Computed values

When a (10-10) film of Hf3RhPd2Al3 (about 12 Å thick (on the ordered crystal's own axes)) is calculated with HISS, the average DOS within approximately ±0.2 eV of the Fermi level is 0.498 states/eV per atom.
We ran r2SCAN+SOC on the (0 1 0) face of monoclinic Mo3ZrC2N2 (space group #12) (7.4 Å thick film) and found that its average DOS within approximately ±0.2 eV of the Fermi level is 0.437 states/eV per atom.
When a (11-20)-cut slab of BiZrHfSb (roughly 10 Å in thickness, outermost Bi sites occupied by Pb) is calculated with LDA, the average DOS within approximately ±0.2 eV of the Fermi level is 0.737 states/eV per atom.
When the (1 0 0) face of orthorhombic Rh3Ta2 (space group #43) (9.4 Å thick film) is calculated with r2SCAN+SOC, the average DOS within approximately ±0.2 eV of the Fermi level is 0.848 states/eV per atom.